| compound | symmetry | case | method | remark | result |
|---|---|---|---|---|---|
| GaTe | - | sheet, +0.5% biaxial strain in its plane | PBEsol | - | computed smallest direct gap 1.471 eV |
| LiSnO3 | P4mm | - | PBEsol | - | formation energy -1.3 eV per atom |
| BiRuFe2O6 | R3 | - | PBEsol | - | formation energy -1.1 eV per atom |
| In3Ga3WO12 | R3 | - | LDA | - | hole mass (harmonic mean over directions) 4.243 m_e |
| Ge2SSe | - | two-dimensional crystal, +4% uniaxial strain along a shortest lattice vector, other dimensions held | LAK | doubtful | ionization potential 4.7 eV |
| TaAsCl | R3m | at 2 GPa | PBE+D3(BJ) | - | volume 19 Å³ per atom |
| inverse trirutile Cr2WO6 | - | no spin | r²SCAN | - | density of states within about 0.4 eV of the Fermi level 0.689 states/eV per atom |
| CoAgZn2 | P4/mmm | +1% biaxial strain in the (001) plane | PBE | - | lattice constant a 2.893 Å; lattice constant c 6.687 Å; density 8.828 g/cm³; mean distance to the nearest neighbour 2.571 Å; shortest distance from Zn to its first shell of neighbours 2.494 Å |